At the AM05 level, Li3InGa (space group R3m) (remark: doubtful: it includes the strain energy of another functional's geometry) shows a ΔHf of -0.30 eV per atom.

At the r2SCAN level, Ta3W4Mo (space group Pmm2) (remark: doubtful: it includes the strain energy of another functional's geometry) shows a ΔHf of 0.08 eV per atom.

At the PBE level, NaAgSc2Te2Se2 (space group P4/mmm) shows a ΔHf of -0.97 eV per atom.

When SiO2 (P42/mnm) is measured, the formation enthalpy is -874.4 kJ/mol (stishovite, 298 K). At the PBEsol level, stishovite (SiO2) shows a ΔHf of -2.82 eV per atom.

According to MACE-MPA-0 (machine-learned potential), Ta2Co (space group I4/mcm) has a ΔHf of -0.26 eV per atom.

At the SevenNet-0 (machine-learned potential) level, RuNiAl2 (space group P4/mmm) shows a ΔHf of -0.73 eV per atom.

According to MS2, CuNiCo4S8 (space group F-43m) (remark: doubtful: it includes the strain energy of another functional's geometry) has a ΔHf of -0.57 eV per atom.

According to PET-MAD-S 1.6 (machine-learned potential), CaMg2Bi2 (space group P-3m1) has a ΔHf of -0.71 eV per atom.